Formula & System & Method & Remark & mag. moment on the HfCl$_{4}$ (atomic spheres, 287.03 fs) [Bohr magnetons] \\
\hline
initially bare amorphous HfO$_{2}$, with O replaced by 2 Cl at 2.5 per nm² & recoil ejection of HfCl4 from the surface, outward-normal kick to the whole HfCl$_{4}$ group incl. shared ligands, 2 Hf-O and 4 Cl-Hf bonds to the surface, Hf 2.38 Å below the highest atom, 1.19 nm² cell, 0 K, one trajectory, 12.88 eV recoil & r²SCAN molecular dynamics & may be off, as the trajectory didn't conserve energy well; a learned potential made the glass & 0.00 \\